DFT results

Calculations on an O atom (in C5H15N2O3Sn; bonded to 2 O) of the adsorbed product of the step O-SnMe(NMe2)2* + O3 → O-Sn(NMe2)2(OOOMe)* (earlier: SnMe(NMe2)3 binds at O-H and loses NMe2 as HNMe2) on SiO2(101) (α-cristobalite, single SiOH: 4.9 nm⁻²) (coverage 0.61 per nm²) with r²SCAN ΔSCF on r²SCAN+rVV10 geometries (remark: not checked against measurements; the product may have lower forms; less sure, as electrons probably drifted into a level that the hole pulls down) yield a ΔE_B(O 1s) vs. gaseous O3 (O bonded to 2 O) of -6.69 eV and a final-state shift ΔE_f of the O 1s level relative to O bonded to 2 O in gaseous O3 of -2.30 eV. Calculations on the reaction Ga-O + NH3 → Ga-NH2 + H-O of one molecule with one Ga-O bond in a-InGaZnO4 (at one 1.85 Å bond picked for a low product, with the attacked Ga bonded to 5 O, and the leaving O to 1 Ga and 2 In at angles of 97° and 150° to the bond) with rev-vdW-DF2 on r²SCAN+rVV10 geometries (remark: barely checked against measurements; a learned potential made the glass; other bonds change too; probably about 0.2 eV too low, to judge by coupled cluster on molecules; the search is unsure in glasses with a metal; the attacked bond doesn't fully break; includes a lasting rearrangement of the glass) yield a transition-state energy relative to the gas-phase molecule and pristine glass of 1.48 eV. Calculations on a Zn atom (bonded to 4 O at 1.91 to 2.01 Å) in a-In-Zn-O (cation ratio In:Zn = 1:1) (defect-free, quenched sample 5) with LAK on r²SCAN geometries (remark: such values missed their lab check; a learned potential made the glass; the sign means little, as η is near 1) yield a QCC C_Q for Zn-67 of -13.9 MHz. With DD-RSH-CAM, we obtain for a N dopant on an O site (N_O) in ordered Mg0.5Zn0.5O in #26 (an ordered alloy, on the 2a site with 2 Mg + 2 Zn neighbours at a mean 1.98 Å) a N–Zn nearest-neighbour bond length for charge 0 of 1.99 Å, an off-center displacement of N (charge state 0) of 0.10 Å, a N–Zn nearest-neighbour bond length for charge -1 of 1.92 Å and an off-center displacement of N (charge state -1) of 0.04 Å. Calculations on the removal of one surface atom as GeO(g) on Ge(100)-(2×1)-Cl with Cl–Ge–Ge–Cl dimers, after uptake of 6.3 O per nm² (1.28 nm² cell) with r²SCAN+rVV10 (remark: not checked against measurements; a rebuilt layer, which a real surface needn't reach; an upper bound) yield an energy cost of removal at the easiest site found, with any ligands abstracted from the surface of 2.39 eV. With transition-state theory with Eckart tunneling on PW6B95-D3(BJ)//ωB97X-D3(BJ), we obtain for the gas-phase reaction Hf(N(CH3)2)3Cp + HOSiH2OSiH2OH → Hf(OSiH2OSiH2OH)(N(CH3)2)2Cp + HN(CH3)2 (path: direct proton transfer from the second OH; second reactant: a molecular model of a pair of neighbouring silanols; surface modeled: silica) (remark: not checked against measurements; overstated, as the saddle lies below the reactants) a log10 k_HPL at 100 °C (k in cm³/molecule/s) of -12.1, a log10 k_HPL at 200 °C (k in cm³/molecule/s) of -13.4, a log10 k_HPL at 300 °C (k in cm³/molecule/s) of -14.3 and a log10 k_HPL at 400 °C (k in cm³/molecule/s) of -14.8. With r²SCAN ΔSCF on r²SCAN+rVV10 geometries, we obtain for a C atom (bonded to 3 H and Hf) of intact adsorbed Hf(MeCp)2Me(OMe) on Ru(0001), with a quarter layer of O in hcp hollows (2×2) (coverage 0.57 per nm²) (remark: its lab check passed, but had no case like this; at best metastable, as a reacted form is lower) a BE(C 1s) relative to the Fermi edge with single-line experimental calibration of 282.57 eV. Calculations on a Cd dopant on a Mg site (Cd_Mg) in rock-salt magnesium monoxide (charge +1, spin 1/2, about D2h symmetry) with DD-PBE0 on HSE06 geometries yield a sum of Cd atomic spin populations of 0.12 electrons, a sum of Mg atomic spin populations of -0.02 electrons and a sum of O atomic spin populations of 0.90 electrons. Calculations on the reaction Ni(CH2CHCH2)2* → Ni(CH2CHCH2)(CH2CHCH)* + H* on Al-terminated NiAl(100) with rev-vdW-DF2 (remark: this method puts whole depositions too far uphill) yield a ΔE_rxn (species adsorbed separately) of -0.74 eV. Calculations on interstitial H in amorphous In-Nb oxide (In:Nb = 5:1) (mean over sites, Fermi level at the conduction band minimum, against ½H2) with r2SCAN meta-GGA (remark: a learned potential made the glass; not checked against measurements; single trapped electrons weren't searched, and may be lower in hybrids; some of its traps are shallow in r2SCAN, and may ionise in a larger cell) yield an E_form, charge state -1 of 0.55 eV. With r²SCAN+rVV10, we obtain for Mg-substituted Pbca ZrO2 (3.12% of cation sites) carrying both compensating (1.56%) and uncompensated (1.56%) vacancies on the O sublattice (stress-free, one quasi-random Zr31MgO62 cell) a V per cation of 33.55 Å3. With r2SCAN meta-GGA, we obtain for a Ga atom (with a share of the trapped electrons; neighbours O at 1.86, 1.92 and 1.96 Å; nearest metal Ga at 2.48 Å; 1.73 Å from the defect) at an O vacancy (charge 0; the missing O was bonded to 3 Ga; nearest metals Ga at 1.4 Å, Ga at 1.7 Å, Ga at 2.4 Å, Zn at 3.4 Å and Zn at 3.7 Å) in a-Ga-Zn-O (cation ratio Ga:Zn = 1:2) (remark: such values missed their lab check; a learned potential made the glass; includes a lasting rearrangement of the glass; the sign means little, as η is near 1) a quadrupole interaction constant C_Q of the ⁷¹Ga nucleus of 22.5 MHz and an electric-field-gradient (EFG) asymmetry η of 0.92. Calculations on a Ga atom (bonded to 4 O; 3.68 Å from the defect) at an O vacancy with one H 2.5 Å away (charge -1; as H on metal; the missing O was bonded to 2 In, 1 Ga and 1 Zn; the metals nearest to the vacant site are In at 1.8 Å, In at 1.9 Å, Ga at 2.3 Å, Zn at 2.5 Å and Zn at 3.7 Å) in a-In–Ga–Zn–O with cation ratio In:Ga:Zn = 1:3:2 with r2SCAN meta-GGA (remark: not checked against measurements; a learned potential made the glass; metals trap two of the electrons, and in HSE06 such forms are almost never as stable as charge +1; without the cell's charged background, about 0.2 eV higher per unit of positive charge; with the core hole its sign may differ) yield an initial-state Ga 1s core-level shift (CLS) from the mean Ga binding energy in the defect-free film of 0.32 eV and a Ga 1s BE shift (initial state only, same atom, defective minus pristine) of 0.22 eV. With r²SCAN ΔSCF on r²SCAN+rVV10 geometries, we obtain for an N atom (in CH3N; bonded to C, and to 3 Rh of the surface) of the adsorbed product of the step NMe2* → NMe* + CH3* (earlier: NMe2 is adsorbed alone) on adsorbate-free Rh(111) (coverage 1.01 per nm²) (remark: not checked against measurements; the product may have lower forms) a core-level N 1s binding-energy shift (relative to N bonded to H and 2 C in gaseous HNMe2, after adding the adsorbate-free surface's work function) of -1.74 eV, an initial-state part of the N 1s shift (relative to N bonded to H and 2 C in gaseous HNMe2, after adding the adsorbate-free surface's work function) of 3.12 eV and a final-state (screening) part of the N 1s shift (relative to N bonded to H and 2 C in gaseous HNMe2, after adding the adsorbate-free surface's work function) of -4.86 eV. With r²SCAN molecular dynamics, we obtain for the recoil ejection of SiI from the surface of I-modified (100) Si (2×1 reconstruction, starting termination of one H per dimer atom, 5.1 I-for-H substitutions per nm²) (kick along the outward normal to the group SiI as a whole, which has 3 Si-Si bonds to the surface and whose Si lies 2.35 Å below the highest atom, 1.18 nm² cell at 0 K) (remark: not checked against measurements) an estimated outward translational energy of the desorbed Si atom after a recoil of 28.13 eV of 1.37 eV and a kinetic energy left in the outward centre-of-mass motion of SiI once free of the surface, estimated for a recoil of 33.15 eV of 24.30 eV. With BEEF-vdW on rev-vdW-DF2 geometries, we obtain for an ordered monolayer of the phosphonic acid C2H7O3P (R-PO(OH)2 → RPO3H* + ½ H2, R = ethyl) on bare Ir(111) substrate (5.24 molecules per nm², 1 per cell) (remark: not checked against measurements; a thicker slab probably binds a little more strongly) an energy of reaction per attached molecule starting from the unfunctionalised substrate and the gas (negative if downhill) of -0.67 eV.